Formula, Symmetry, System, Functional, Remark, Result
Sc4C2SSe, P-6m2, "substitutional nitrogen on the carbon site, substitution level 1/8", hybrid DFT (HSE06), -, average DOS within approximately ±0.4 eV of the Fermi level 0.126 states/eV per atom
NbWMo3 intermetallic, I4mm, -, vdW-DF2, doubtful: it includes the strain energy of another functional's geometry, enthalpy of formation 0.00 eV/atom
gamma′-AlNi3, Pm-3m, "substitutional indium on the aluminum site, 11.1% In doping", DFT (PBEsol), -, lattice constant a 3.539 Å; average of the 12 shortest interatomic distances from the doping site 2.568 Å; ΔV/V (per-atom volumes) 1.674 %
TiCs2F4Cl2, C2/m, -, DFT (r2SCAN), -, theoretical largest energy gap near the Fermi level 3.942 eV; theoretical electronic gap between occupied and empty levels 3.942 eV
Zr3SnS8 (zirconium tin sulfide), Cm, -, rev-vdW-DF2, -, enthalpy of formation -1.37 eV/atom
Ru4Pt3 intermetallic, I4/mmm, -, DFT (PBEsol), -, lowest q = 0 optical phonon frequency ν_opt (minus sign if imaginary) 67.63 cm^-1
Mg3AuAg2 intermetallic, P4/mmm, "(110) surface plane, 9.3 Å thick film", mBEEF, doubtful: it includes the strain energy of another functional's geometry, E_surf 0.88 J m⁻²
Au2Cu, I4/mmm, "(001) surface, 11.0 Å film", AM05, -, theoretical energy gap 0.00 eV